First-principles data

bixbyite In2O3, complex formed by an O interstitial and an O interstitial, charge +1, spin 1/2, about C1 symmetry, nucleus: In with 6 O at 2.11 to 2.24 Å, 4.63 Å from the atom with the most spin | PBEsol on HSE06 geometries (remark: the isotropic part lacks core polarization) | isotropic part of the ¹¹⁵In hyperfine interaction: -7.28 MHz | anisotropic ¹¹⁵In hyperfine interaction constant b (A∥ = a + 2b): 0.45 MHz
indium gallium zinc oxide InGaZnO4 (space group P2/m), complex formed by N replacing O and a vacancy on the O sublattice, Ga and Zn ordered in rows, charge 0, spin 1/2, on the O site with 2 Ga and 2 Zn at a mean 1.99 Å and the O site with 2 Ga and 2 Zn at a mean 2.03 Å, about C1 symmetry, nucleus: In with 6 O at 2.16 to 2.24 Å, 4.85 Å from the atom with the most spin | DD-PBE0 on HSE06 geometries (remark: this charge is never the stable one; the isotropic part lacks core polarization) | isotropic part of the ¹¹⁵In hyperfine interaction: 40.6 MHz | anisotropic ¹¹⁵In hyperfine interaction constant b (A∥ = a + 2b): 0.51 MHz